First-principles data

With r2SCAN, we obtain for tetragonal uranium rhodium germanide (URh₂Ge₂) (I4/mmm) (uniaxial [100] strain of +1.6%) a net magnetic moment μ of 0.04 μ_B/atom. With PBEsol, we obtain for MnRu<sub>2</sub>Co<sub>3</sub> (C2/m, no. 12) (remark: doubtful) a net magnetic moment μ of 0.11 μ_B/atom. With LAK, we obtain for KTlMnSnI<sub>6</sub> (R3, no. 146) (at the lattice parameters of TlAgMnSnI<sub>6</sub>) a net magnetic moment μ of 0.50 μ_B/atom. With r2SCAN, we obtain for CoMn (P3m1, no. 156) a net magnetic moment μ of 2.29 μ_B/atom. With PBEsol, we obtain for Ti3Cr2C2N3 (I4mm) (at 12 GPa) a net magnetic moment μ of 0.27 μ_B/atom. With PBEsol, we obtain for PtCuF<sub>4</sub> (C2/m, no. 12) (at the lattice parameters of PtAgF<sub>4</sub>) a net magnetic moment μ of 0.16 μ_B/atom. With GAM, we obtain for Fe<sub>5</sub>GaIn<sub>2</sub> (P4/mmm, no. 123) (at 5 gigapascals) a net magnetic moment μ of 1.61 μ_B/atom. Calculations on Mn<sub>4</sub>CuTe<sub>8</sub> (F-43m, no. 216) with LDA yield a net magnetic moment μ of 0.96 μ_B/atom. Calculations on MnFeCo<sub>3</sub>PtNi<sub>2</sub> (P2/m, no. 10) ((001) in-plane biaxial strain of +3.6%) with r2SCAN yield a net magnetic moment μ of 1.74 μ_B/atom. Calculations on nickel perrhenate (P-3, no. 147) (parallel spins) with HSE12s yield a net magnetic moment μ of 0.18 μ_B/atom. With HSE06, we obtain for MnPdSeS<sub>3</sub> (Cm, no. 8) (+0.8% uniaxial strain parallel to [010]) a net magnetic moment μ of 0.50 μ_B/atom. With r2SCAN, we obtain for MnFe2Pt2Pd5 (P4/mmm) a net magnetic moment μ of 1.24 μ_B/atom. With rVV10, we obtain for Cu<sub>2</sub>MnGeS<sub>4</sub> (I-42m, no. 121) ((001) in-plane biaxial strain of -1%) a net magnetic moment μ of 0.62 μ_B/atom. Calculations on Cr2AlInSe6 (Cm) (spins alternating (001) planes) with TM yield a net magnetic moment μ of 0.00 μ_B/atom. With HSE06, we obtain for FeRh<sub>4</sub>ZnCd<sub>2</sub> (P4/mmm, no. 123) (remark: not the ground state) a net magnetic moment μ of 0.67 μ_B/atom. Calculations on Sn2VS3Te3 (P3m1) with SCAN yield a net magnetic moment μ of 0.15 μ_B/atom. With r2SCAN, we obtain for NbNi (P4/mmm) (on the lattice of NbPd) a net magnetic moment μ of 0.11 μ_B/atom. With mBEEF, we obtain for V4Cd5O12 (C2/c) a net magnetic moment μ of 0.29 μ_B/atom. Calculations on VMo<sub>2</sub>TaTe<sub>8</sub> (P3m1, no. 156) with r2SCAN+rVV10 yield a net magnetic moment μ of 0.14 μ_B/atom. With HSE06, we obtain for MnIn<sub>2</sub>SnO<sub>6</sub> (R3, no. 146) ((10-10) in-plane biaxial strain of -1.5%) a net magnetic moment μ of 0.50 μ_B/atom. Calculations on Ag2Sb2MnS6 (C2/m) with LDA yield a net magnetic moment μ of 0.35 μ_B/atom. With WC, we obtain for CsTiSe<sub>2</sub> (C2/c, no. 15) ((100) in-plane biaxial strain of -2%) a net magnetic moment μ of 0.25 μ_B/atom. With PBEsol, we obtain for Ta<sub>4</sub>OsFe<sub>3</sub> (P4/mmm, no. 123) a net magnetic moment μ of 0.42 μ_B/atom. With PBEsol, we obtain for BaEuCu<sub>2</sub>Se<sub>2</sub>F<sub>2</sub> (P4mm, no. 99) a net magnetic moment μ of 0.87 μ_B/atom.